{"formula": "RbPuTeBr2", "sg": "Cmcm", "xc": "HSE06 hybrid DFT", "theoretical bandgap energy [eV]": 1.19}
{"formula": "S5SbY6", "sg": "C2/m", "xc": "r2SCAN meta-GGA", "modulus of rigidity (G) [GPa]": 48.8, "Young's modulus of elasticity [GPa]": 124, "Poisson's ratio (μ)": 0.27, "theoretical density [g/cm3]": 5.00, "bulk modulus (K) [GPa]": 89.6, "universal elastic anisotropy index": 1.6}
{"formula": "Ca5Pd4", "sg": "C2/m", "xc": "r2SCAN meta-GGA", "plasma energy ħω_p [eV]": 3.31, "square root of the mean-square Fermi velocity [×10⁵ m/s]": 5.41, "resistivity–mean free path product (ρλ) [×10⁻¹⁶ Ω m²]": 25.9, "minimum plasma energy ħω_p [eV]": 3.05, "highest plasma frequency ω_p in any direction [eV]": 3.74, "electrical resistivity times electron mean free path (ρ·λ) for transport along the best axis [×10⁻¹⁶ Ω m²]": 20.2}
{"formula": "CeHgLi2Se4", "sg": "P2/m", "xc": "HSE06 hybrid DFT", "theoretical smallest direct band-gap energy E_g,dir [eV]": 0.97, "theoretical band gap including spin-orbit coupling [eV]": 0.86, "theoretical minimum direct band gap with spin-orbit coupling [eV]": 0.86}
{"formula": "CuRh", "sg": "R-3m", "xc": "r2SCAN meta-GGA", "interband imaginary permittivity ε″ at 0.5 eV": 101, "interband imaginary permittivity ε″ at 0.75 eV": 60, "interband imaginary permittivity ε″ at 1 eV": 48, "interband imaginary permittivity ε″ at 1.25 eV": 34, "interband imaginary permittivity ε″ at 1.5 eV": 27, "interband imaginary permittivity ε″ at 2 eV": 16}
{"formula": "Bi2LaPd8", "sg": "Immm", "xc": "r2SCAN meta-GGA", "lightness (L*)": 79, "a*": 4, "CIELAB b*": 6, "chroma (C*_ab)": 7}
{"formula": "AuCu2Pt3", "sg": "P-3m1", "xc": "r2SCAN meta-GGA", "main component V_zz of the EFG tensor at Cu [×10²¹ V/m²]": -2.51, "EFG asymmetry (Cu)": 0.00, "magnitude of C_Q(Cu) [MHz]": 13.4, "Cu NQR frequency ν_NQR (highest line) [MHz]": 6.68}
{"formula": "Sr2Pd2Ge", "sg": "C2/c", "xc": "r2SCAN meta-GGA", "shortest Pd–Ge bond length [Å]": 2.60, "shortest Sr–Pd bond length [Å]": 3.12}
{"formula": "Ba6SbP3", "sg": "P21/m", "xc": "r2SCAN+rVV10 shifted to the HSE06 gap", "refractive index n_b at 589 nm": 3.16, "index of refraction at 589 nm along a principal axis tilted 50° from a": 3.32, "589 nm refractive index for polarization 33° off the c-axis": 3.66}
{"formula": "Sc5Se5Te", "sg": "C2/m", "xc": "r2SCAN meta-GGA", "main component V_zz of the EFG tensor at Te [×10²¹ V/m²]": 2.83, "EFG asymmetry (Te)": 0.84}
{"formula": "LaSe4Sn2", "sg": "Cmcm", "xc": "r2SCAN+rVV10", "plasma energy ħω_p [eV]": 2.40, "square root of the mean-square Fermi velocity [×10⁵ m/s]": 3.52, "resistivity–mean free path product (ρλ) [×10⁻¹⁶ Ω m²]": 33.5, "minimum plasma energy ħω_p [eV]": 2.15, "highest plasma frequency ω_p in any direction [eV]": 2.62, "electrical resistivity times electron mean free path (ρ·λ) for transport along the best axis [×10⁻¹⁶ Ω m²]": 30.3}
{"formula": "FeRu5Ti6", "sg": "Immm", "xc": "r2SCAN meta-GGA", "interband imaginary permittivity ε″ at 3 eV": 27, "interband imaginary permittivity ε″ at 5 eV": 14}
{"formula": "BaCaNiSr2", "sg": "P4/mmm", "xc": "r2SCAN meta-GGA", "resistivity–mean free path product along the worst axis [×10⁻¹⁶ Ω m²]": 33.1, "current spin polarisation P [%]": -21}
{"formula": "GaO6TeTl", "sg": "P-31c", "xc": "r2SCAN meta-GGA", "main component V_zz of the EFG tensor at Te [×10²¹ V/m²]": 3.24, "EFG asymmetry (Te)": 0.00, "main component V_zz of the EFG tensor at O [×10²¹ V/m²]": -11.5, "EFG asymmetry (O)": 0.81, "magnitude of C_Q(O) [MHz]": 7.10, "O NQR frequency ν_NQR (highest line) [MHz]": 1.94}
{"formula": "Ir7Mn", "sg": "Fm-3m", "xc": "r2SCAN meta-GGA", "optical absorption per unit volume of a small spherical particle in water between 400 and 700 nm [μm²/μm³]": 8.3, "optical absorption per unit volume of a small spherical particle in water between 700 and 1350 nm [μm²/μm³]": 2.1}
{"formula": "Mn3Rh4Si", "sg": "I4/mmm", "xc": "r2SCAN meta-GGA", "optical absorption per unit volume of a small spherical particle in water between 400 and 700 nm [μm²/μm³]": 15, "optical absorption per unit volume of a small spherical particle in water between 700 and 1350 nm [μm²/μm³]": 4.8}